Computed values

Q: What does r2SCAN+rVV10 give for MnCr2S4 in C2/m, monoclinic?
A: The ΔHf is -1.1 eV atom⁻¹.